Q: What does r2SCAN give for a Ge dangling bond (backed by two Si and one Ge) with added H near the interface of SiO2 on relaxed Si0.25Ge0.75(001) (1.4 Å deep in Si0.25Ge0.75, measured from interface 1) (remark: one site in one model; shallow levels aren't counted; a lower structure may be missing)?
A: The stable charge across the gap of Si0.25Ge0.75 is 0.00 e.